Calculations on I substituting for Te (site 2 of 2) in In4Te2SeS [R3m] (1 in 8) with rVV10 (remark: doubtful) yield an energy of substitution of 0.05 eV.
Calculations on SrCa5Ga4P8 [C2] with LDA (remark: doubtful: it includes the strain energy of another functional's geometry) yield an enthalpy of mixing ΔH_mix from the C2/c end members Sr3Ga2P4 and Ca3Ga2P4 of 15.96 meV atom⁻¹.
With PBEsol, we obtain for MnNiSn [P63/mmc] a net magnetization of 1.08 μB/atom.
With r²SCAN, we obtain for mercury replacing gallium (HgGa) (4-fold site) in intermetallic ScIr2Ga7 [Fmmm, orthorhombic] (1 in 21) an energy of substitution of 1.10 eV.
With HISS, we obtain for neutral nitrogen in an interstitial position (N_i) in intermetallic VPdNi4 [F-43m, cubic] (24-atom cell) a density of states within about 0.4 eV of the Fermi energy of 0.528 states/eV per atom.
Calculations on the neutral titanium vacancy (VTi) in intermetallic TiCu5 [F-43m, cubic] (24-atom cell) with PBEsol (remark: doubtful: the average over energy may be far from the value at the Fermi level itself, and can even change the other way) yield a density of states within about 0.4 eV of the Fermi energy of 0.591 states/eV per atom.
With r²SCAN, we obtain for intermetallic La4PtPd3 [Pmm2, orthorhombic] a cell parameter a of 3.979 Å, a b-axis length of 4.601 Å and a unit cell dimension c of 11.15 Å.
With PBEsol, we obtain for Ru substituting for Cu (next to 4 Al and 4 Cu) in beta1-Cu3Al [Fm-3m] (1 in 24) (remark: doubtful) an energy of substitution of -0.12 eV.